Calculated properties

Compound; Symmetry; Case; Theory; Remark; Result
BaIr2B2; I4/mmm; neutral B vacancy, 25-atom cell, from the pure elements; BLYP; doubtful: it includes the strain energy of another functional's geometry; energy of formation 1.6 eV
Ag2In2Sn(100) surface; No. 127; 8.2 Å thick; DFT (PBEsol); -; surface energy γ 0.7 J/m^2
Ga2TaSbO8; Cmmm; neutral Ga vacancy, 24-atom cell; GW (G0W0@r²SCAN); -; theoretical HOMO-LUMO energy gap ΔEHL 1.396 eV
Hf5NbRu4(110) surface; No. 123; 9.1 Å thick; r²SCAN+rVV10; -; electronic DOS in a window of about ±0.2 eV centered on the Fermi energy 0.612 states/eV per atom
ordered PbSe0.375Te0.625; No. 115; neutral Te vacancy (V_Te) (site 4 of 4), 32 atoms per supercell; WC; -; theoretical HOMO-LUMO energy gap ΔEHL 0.000 eV
Ni7Cu2; No. 189; neutral Ni vacancy (V_Ni) (13-fold site), 27 atoms per supercell; SOGGA; -; "electronic DOS in a window of about ±0.4 eV centered on the Fermi energy 1.506 states/eV per atom; spin polarisation in the vicinity of the Fermi level -57.75 %; total spin magnetic moment of the cell 10.85 Bohr magnetons; maximum local spin moment 0.673 Bohr magnetons"
CaPtAl2(11-20) surface; No. 160; 10.8 Å thick; DFT-LDA; -; workfunction 4.1 eV
Zr2Ru2Ir3Rh; No. 69; -; r2SCAN meta-GGA; -; "mass density 14.35 g/cm³; average nearest-neighbor distance 2.784 angstrom; lattice parameter a 7.863 angstrom; unit-cell parameter b 7.887 angstrom; unit-cell parameter c 7.945 angstrom; average distance d_avg from Ir to the 12 nearest atoms 2.793 angstrom"
Pd4SeS7; P3m1; -; r²SCAN+D3(BJ); -; "mass density 5.705 g/cm³; average nearest-neighbor distance 2.400 angstrom; lattice parameter a 7.158 angstrom; unit-cell parameter c 4.782 angstrom; average distance d_avg from Se to the 3 nearest atoms 2.498 angstrom; average distance d_avg from S to the 3 nearest atoms 2.396 angstrom"
Sn3PbO8; No. 6; -; DFT (PBEsol); -; volume 12 Å^3/atom
kagome metal KV3Sb5; -; -; OFR2; -; electronic DOS in a window of about ±0.4 eV centered on the Fermi energy 0.585 states/eV per atom
Ta3Nb3Co4Cu2; No. 139; -; AM05; doubtful: it includes the strain energy of another functional's geometry; mixing enthalpy with respect to P4/mmm Ta3Co2Cu and P4/mmm Nb3Co2Cu 0.984 meV atom⁻¹
SrCa3Pt; No. 221; neutral antisite Sr on the Pt sublattice (Sr_Pt), supercell size: 40 atoms, reference: pure elements; SCAN; doubtful: it includes the strain energy of another functional's geometry; energy of formation 5.1 eV
CsKPdH2(110) surface; No. 107; 12.0 Å thick; HSE06 hybrid DFT; -; surface energy γ 0.1 J/m^2
FePd8Cu2; No. 12; -; r2SCAN meta-GGA; -; "electronic DOS in a window of about ±0.4 eV centered on the Fermi energy 0.806 states/eV per atom; spin polarisation in the vicinity of the Fermi level -29.39 %; maximum local spin moment 3.627 Bohr magnetons"
Hf3Se4Te2; C2/m; sheet, 1 layer; PET-OMat-S (machine-learned potential); doubtful: it includes the strain energy of another functional's geometry; formation energy -1.2 eV per atom
Sc3SbSe2; C2/c; -; DFT (PBEsol); -; electronic DOS in a window of about ±0.4 eV centered on the Fermi energy 0.531 states/eV per atom
V3WAl2C2; No. 156; neutral antisite vanadium on the Al sublattice (next to 6 Al, 3 V and 3 W), supercell size: 32 atoms, reference: pure elements; r²SCAN+SOC; doubtful: it includes the strain energy of another functional's geometry; energy of formation 0.7 eV
RuPS(001) surface; No. 14; 8.1 Å thick; BLYP; -; workfunction 4.6 eV
Mo3Cr13; No. 38; vanadium-on-Cr substitution (site 3 of 7), sublattice concentration 1/26; DFT (PBEsol); -; electronic DOS in a window of about ±0.4 eV centered on the Fermi energy 0.806 states/eV per atom
PtAuGa2; Pmc21; -; HSE06 hybrid DFT; -; formation energy -0.5 eV per atom
V3Cr5; P4/mmm; (110) surface, 6.1 Å film; DFT-LDA; -; workfunction 4.8 eV
bixbyite In2O3; No. 206; Ca-on-In substitution (Ca_In) (site 1 of 2), sublattice concentration 1/16; r²SCAN+D3(BJ); -; ΔE_sub -0.6 eV
Cd2Hg4STe5; No. 156; neutral Te vacancy (V_Te) (site 1 of 5), 36 atoms per supercell; r2SCAN meta-GGA; doubtful: the cell, or its vacuum, may be too small for this result; "avg. 1NN radial relaxation around the defect (+ outward, − inward) -0.229 angstrom; maximum host-atom displacement 2.610 angstrom"
CaAgTaS4; No. 63; Sb-on-Ca substitution (Sb_Ca), sublattice concentration 1/4; SevenNet-0 (machine-learned potential); -; ΔE_sub 4.1 eV
TaMoS3Se; No. 8; atomically thin sheet, number of layers: 2; HISS; -; electronic DOS in a window of about ±0.2 eV centered on the Fermi energy 0.299 states/eV per atom
LaRuIn4; -; (001) slab, roughly 15 angstroms thick, using the ordered phase's crystallographic axes, outermost indium atoms replaced by tin; HSE06 hybrid DFT; -; electronic DOS in a window of about ±0.2 eV centered on the Fermi energy 0.332 states/eV per atom
TaPt; No. 129; Co-on-Pt substitution (Co_Pt), sublattice concentration 1/16; PET-OMat-S (machine-learned potential); -; ΔE_sub 1.2 eV
Ta3WRu2(101) surface; No. 123; 9.0 Å thick; PBEsol+DMFT; -; "maximum dynamically screened moment of a d shell in the paramagnetic state 0.097 Bohr magnetons; largest instantaneous d-electron local moment 1.506 Bohr magnetons; mass enhancement factor 1.058"
Ba3SrHf2Se8; Pm; -; r2SCAN meta-GGA; -; effective mass of electrons 0.64 mₑ
InGaSeTe; No. 186; Zn-on-In substitution (Zn_In), sublattice concentration 1/8; DD-PBE0; doubtful; "theoretical largest energy gap near the Fermi level 0.622 eV; total spin magnetic moment of the cell 0.500 Bohr magnetons; maximum local spin moment 0.055 Bohr magnetons"
Ba2CuBiO6; No. 139; Cd-on-Cu substitution (Cd_Cu), sublattice concentration 1/4; r2SCAN meta-GGA; doubtful; "total spin magnetic moment of the cell 0.057 Bohr magnetons; maximum local spin moment 0.017 Bohr magnetons"